crystal & space group & system & theory & remark & principal ⁹¹Zr hyperfine value (smallest in size) [MHz] & principal ⁹¹Zr hyperfine value (middle in size) [MHz] & principal ⁹¹Zr hyperfine value (largest in size) [MHz] \\
\hline
monoclinic ZrO2 & P21/c & N on O's site next to interstitial F, charge -1, spin 1/2, on the O site with 3 Zr at a mean 2.09 Å, about C1 symmetry, nucleus: Zr with 6 O at 2.08 to 2.32 Å, 1 N at 2.12 Å and 1 F at 2.28 Å, 2.12 Å from the atom with the most spin & HSE06 & this charge is never the stable one; the isotropic part is numerically unsure by about 3 MHz; the isotropic part lacks core polarization & -2.91 & -3.54 & -11.8 \\
HfZrO4 & Pc & F on O's site next to F on O's site, polar orthorhombic phase, Hf and Zr in alternate (001) planes, charge +1, spin 1/2, on the O site with 1 Hf and 2 Zr at a mean 2.11 Å and the O site with 2 Hf and 1 Zr at a mean 2.11 Å, about C1 symmetry, nucleus: Zr with 7 O at 2.03 to 2.30 Å, 3.47 Å from the atom with the most spin & HSE06 & hardly checked against measurements for such a metal; this charge is never the stable one; much of the isotropic part may be the PAW potential's error; the isotropic part is numerically unsure by about 3 MHz; the orbital term is left out, and may be large; the isotropic part lacks core polarization & -5.78 & -7.22 & -8.14 \\